Computed values

| compound | case | functional | remark | formation energy (charge 0, as two hydroxyls) [eV] | formation energy (charge 0, as a whole molecule) [eV] |
|---|---|---|---|---|---|
| H2O/2OH defect from one additional water molecule in amorphous In-Ga-Zn-O (cation composition 4:2:3) | mean over sites beside voids, Fermi level at the conduction band minimum, against water vapour | HSE06 (relaxed in HSE06) | a learned potential made the glass; not checked against measurements, and a related check on crystals missed; without dispersion | -0.87 | -0.30 |